Simulation summary

| formula | space group | system | theory | remark | ΔE_sub [eV] |
|---|---|---|---|---|---|
| Tl3PO4 | P63, No. 173 | As_{P}, 1 out of 4 | r2SCAN+SOC | doubtful: it includes the strain energy of another functional's geometry | 3.94 |
| TiGe3O8 | Pmmm, No. 47 | Sb_{Ge} (site 2 of 3), 1 out of 9 | optB86b-vdW | doubtful: it includes the strain energy of another functional's geometry | 1.57 |
| Al4GaAg3La2 | P-4m2, No. 115 | Ge_{Ga}, 1 out of 4 | HSE06 | - | 0.04 |
| Al3NiHf2 | P63/mmc, No. 194 | Zr_{Hf}, 1 out of 12 | PBEsol | - | -0.15 |
| Au2Sb | P63/mmc, No. 194 | Ga_{Sb}, 1 out of 8 | PBEsol | - | -0.30 |
| TiZrPb2O6 | Cm, No. 8 | H_{O} (next to 2 Zr), 1 out of 18 | AM05 | doubtful: it includes the strain energy of another functional's geometry | 4.74 |
| CoTiSi | P-62m, No. 189 | Ag_{Si} (next to 3 Co and 6 Ti), 1 out of 9 | r2SCAN+SOC | doubtful: it includes the strain energy of another functional's geometry | 3.83 |
| Zr3GeN | Cmcm, No. 63 | Hf_{Zr} (14-fold site), 1 out of 18 | r2SCAN | - | 0.12 |
| InBi3Se6 | Cmc21, No. 36 | Cd_{In}, 1 out of 4 | r2SCAN | - | 1.04 |
| kesterite SnZnCu2Se4 | - | Pt_{Sn}, 1 out of 5 | HSE06 | doubtful: it includes the strain energy of another functional's geometry | 2.61 |
| beta1-Cu3Al | Fm-3m | Pd substituting for Al, 1 in 8 | PBEsol | doubtful | 0.51 |
| L12 Ru3Nb | - | Mn_{Nb}, 1 out of 8 | r2SCAN+rVV10 | doubtful | 1.21 |